Cu₂CdGeTe₂S₂ in #42, (010)-oriented surface by r²SCAN+rVV10 → surface energy 0.64 J/m2
CsNbB2O6 in Pmn21 by derived from HSE06+D3, and from the study of self-trapping (r²SCAN, with the carrier's self-interaction removed), with any spin-orbit correction → theoretical band gap, with any spin-orbit shift, less the depth of the self-trapped hole's level 2.45 eV
Pt₅HgP in #123 by r2SCAN → net magnetic moment 0.00 μB/atom
AgHg₂InTe₄ in #121 by PBEsol → volume 33.7 Å³/atom
In₁₇CrMo₃O₃₆ in #1 by r2SCAN → density 6.85 g/cm³, energy above competing phases 43 meV/atom, cohesive energy 4.76 eV/atom
Sc₄Te₄Se in #12, (201)-oriented surface by r²SCAN+rVV10 → surface energy 0.57 J/m2
CaZnBi₂ in #129 by r²SCAN+rVV10 → shear modulus 20 GPa, Young's modulus 51 GPa
ordered CdSe₀.₇₅S₀.₂₅ in #31, arsenic substitutional on selenium by the study of a defect (r²SCAN+rVV10, along one configuration coordinate) → width of the defect's emission band at half its height, at 300 K 0.33 eV, defect's Huang-Rhys factor 18.2
Pb7SnTe8 in Fm-3m by r²SCAN+rVV10 → formation energy -0.46 eV/atom
Fe₅Ga₂Si in #139, neutral iron vacancy by r2SCAN → change of the net moment by a vacancy 2.25 μB
Hf₂TiN in #71, (103)-oriented surface by RPBE → adsorption energy of CO by RPBE -3.36 eV
NbO(AsO₄) in #85 by r²SCAN+rVV10 → volume 12.3 Å³/atom
K₂NaGaP₂ in #72 by r2SCAN → shear modulus 17 GPa, Young's modulus 43 GPa
GdBiSe₃ in #160 by r2SCAN → net magnetic moment 0.00 μB/atom
Y2InSe in R-3m by r²SCAN+rVV10 → volume 26.4 Å³/atom
Hg₃Te₂Se in #9 by r2SCAN → density 7.75 g/cm³, energy above competing phases 7 meV/atom, cohesive energy 1.62 eV/atom, states at Fermi level 0.01 per eV per atom
CuAl2-type iron hemiboride, (332)-oriented surface by RPBE → work function 4.57 eV; vs expt.: Fe2B (I4/mcm): work function = 3.3 eV
LaCo2Ga5 in Immm by r2SCAN (remark: the magnetic order is undecided) → largest atomic moment 0.32 μB, magnetisation 0.00 T, size of the spin polarisation at Fermi level 0.00 %, lead of parallel spins over the best other order -1 meV per magnetic atom
FeZr₃I₃ in #11 by r²SCAN+rVV10 (remark: the magnetic order is undecided) → net magnetic moment 0.00 μB/atom
La₄IrAg in #216, neutral iridium vacancy by r2SCAN → change of the net moment by a vacancy 0.00 μB
Zr₂Pd in #140, (211)-oriented surface by r²SCAN+rVV10 → work function 4.04 eV
BeHgSi₂P₄ in #82, (100)-oriented surface by r2SCAN → semilocal electron affinity 4.09 eV, semilocal ionisation energy 5.53 eV
Na₃BiMg₂O₆ in #12 by r2SCAN → formation energy -2.02 eV/atom
T′-La2PdO4 in I4/mmm, (101) surface by r2SCAN → work function 4.17 eV
CdBe₄Te₅ in #82, carriers: holes by HSE06 with spin-orbit coupling where it matters, at 300 K → density-of-states mass of the holes in HSE06 0.68 mₑ
cotunnite hafnium dioxide in #62 by r²SCAN for the defects, against the other code's G0W0 band edges → p-type doping limit above G0W0's valence-band top 1.72 eV, n-type doping limit below G0W0's conduction-band bottom -0.24 eV
TiTaSb in #139 by r2SCAN → formation energy -0.39 eV/atom
Hg₂OS in #122 by r2SCAN → shear modulus 8 GPa, Young's modulus 22 GPa
NH₄Be₂(BO₃)F₂ (ammonium beryllium borate fluoride) in #146, (112̄0)-oriented surface by r²SCAN+rVV10 (remark: from the mean of two faces 0.5 eV apart; a learned potential puts a cut that couldn't be used 0.46 J/m² lower) → semilocal electron affinity 1.97 eV, semilocal ionisation energy 8.64 eV
Y₆WO₁₂ in #148 by a fit to the RPA's screening (on r²SCAN's bands) → inverse range of the screening 1.41 Å⁻¹
wurtzite-stannite Ag₂HgSnSe₄ by PBEsol → density 6.47 g/cm³, energy above competing phases 14 meV/atom, states at Fermi level 0.01 per eV per atom; vs expt.: density = 6.523 g/cm³ (orthorhombic, calculated from X-ray cell)
As2Te2S in C2/m, (100) surface by r²SCAN+rVV10 → surface energy 0.22 J/m2